{"formula": "TiKTe2", "sg": "R-3m", "xc": "r²SCAN+rVV10", "mean surface energy of the equilibrium shape [J/m²]": 0.29, "share of the equilibrium shape on its main form of face [%]": 100, "flatness of the equilibrium shape": 1, "elongation of the equilibrium shape": 1.2, "formation energy of a 5 nm particle [eV per atom]": -0.953}
{"formula": "(210)-oriented RuZrTe surface", "sg": "Pnma", "xc": "r2SCAN", "surface energy [J/m²]": 1.1}
{"formula": "CuAl2-type diiron boride", "xc": "r2SCAN", "magnetic moment [μB per atom]": 1.6, "expt.": "saturation moment per atom 1.27 μB (extrapolated to 0 K)"}
{"formula": "Ni4YCa", "sg": "F-43m", "xc": "r2SCAN", "volume [Å³ per atom]": 15}